{"formula": "hydrogen adatom on the (0001) face of ruthenium with a pre-existing C5H5 adlayer of 1.9 rings per nm²", "case": "1.59 nm² surface supercell", "xc": "optB88-vdW//rev-vdW-DF2", "remark": "the same calculation in rev-vdW-DF2 missed its lab check on clean surfaces", "formation energy (against H2(g)) [eV]": -0.53}
{"formula": "O-site N dopant in low-density a-InGaZnO4 (5.53 g/cc)", "case": "EF at CBM, vs. ½N2 and ½O2, original O-site coordination: 1 Ga (1.90 Å) + 3 In (2.25, 2.25, 2.32 Å)", "xc": "HISS", "remark": "a learned potential made the glass; not checked against measurements, and a related check on crystals missed; a single hole may be bound too weakly; one site in one model", "formation energy (charge 0) [eV]": 5.05}